First-principles data

TaW<sub>4</sub>Cr<sub>4</sub> [#139], +2% biaxial strain in the (001) plane
functional: HSE06 hybrid DFT
calculated E<sub>g</sub>: 0.00 eV

PtWS<sub>4</sub> [#166], on the lattice of PtWSe4
functional: HSE06 hybrid DFT
calculated E<sub>g</sub>: 0.00 eV